Simulation summary

When LuInO3 (P63/mmc) is calculated with SevenNet-0 (machine-learned potential), the E_f is -2.61 eV per atom. When cubic AlCoO3 (#221) is calculated with PBEsol, the E_f is -0.91 eV per atom. We ran LDA on orthorhombic In2PAs (#31) and found that its E_f is -0.21 eV per atom. When tetragonal Li3PS2Se2 (#113) (Cmm2 ordering, 29% unlike pairs) is calculated with LDA (remark: doubtful: the cells may differ in a second way, such as a distortion that only some of them made, so their differences needn't come from the stated change), the E_f is -0.89 eV per atom.